Computed values

Calculations on ordered NiGe₀.₅Si₀.₅ (Pmc2₁) with DFT (PBE) yield a density of electronic states g(E) within roughly 0.2 eV on either side of the Fermi level of 0.303 states/eV per atom.
With DFT (LDA), we obtain for Ca₃Pb (Pm3̄m) (remark: doubtful: the average over energy may be far from the value at the Fermi level itself, and can even change the other way) a density of electronic states g(E) within roughly 0.2 eV on either side of the Fermi level of 0.486 states/eV per atom and a Fermi-surface average of vF of 2.277 10⁵ m/s.
Calculations on rock-salt HfC (Fm-3m) (-3% biaxial strain in the (001) plane, other dimensions held) with DFT (r2SCAN) yield a density of electronic states g(E) within roughly 0.2 eV on either side of the Fermi level of 0.121 states/eV per atom.
Calculations on AgCuIn (P3m1) with DFT (PBEsol) yield a density of electronic states g(E) within roughly 0.2 eV on either side of the Fermi level of 0.250 states/eV per atom and a Fermi-surface average of vF of 11.44 10⁵ m/s.
Calculations on HfNi₂Sb (P6₃/mmc) with DFT (r2SCAN) yield a density of electronic states g(E) within roughly 0.2 eV on either side of the Fermi level of 0.653 states/eV per atom.
With DFT (LDA), we obtain for Sc₂TaVAl₂As₂ (Pm) (at 6 GPa) a density of electronic states g(E) within roughly 0.2 eV on either side of the Fermi level of 0.334 states/eV per atom.
With DFT (PBEsol), we obtain for Ru2GeSi (P4/mmm) (+1% biaxial strain in the (110) plane) a density of electronic states g(E) within roughly 0.2 eV on either side of the Fermi level of 0.171 states/eV per atom, an energy difference ΔE with respect to the unstrained lattice of 2.911 meV per atom and an average in-plane normal stress (+ tensile, − compressive) of 3.535 GPa.
With TPSS, we obtain for NiCu5 (C2/m) (+1% biaxial strain in the (001) plane) a density of electronic states g(E) within roughly 0.2 eV on either side of the Fermi level of 0.414 states/eV per atom.
Calculations on RbLaSn₂S₆ (P4/mmm) with DFT (PBEsol) yield a density of electronic states g(E) within roughly 0.2 eV on either side of the Fermi level of 0.175 states/eV per atom.
Calculations on zinc blende Sn₀.₅Ge₀.₅ (uniaxially strained by -0.5% along [111]) with RPBE yield a density of electronic states g(E) within roughly 0.2 eV on either side of the Fermi level of 0.044 states/eV per atom.
Calculations on TaSiC₂ (P3m1) with DFT (LDA) yield a density of electronic states g(E) within roughly 0.2 eV on either side of the Fermi level of 0.230 states/eV per atom.
With DFT (r2SCAN), we obtain for Nb₄Se₃ (R3̄m) (keeping the Bi₄Se₃ lattice) a density of electronic states g(E) within roughly 0.2 eV on either side of the Fermi level of 0.457 states/eV per atom.